Computed values

formula; case; theory; remark; electron affinity χ [eV]
Ga4In2S3Se3; freestanding sheet; GGA-PBE; doubtful; 3.97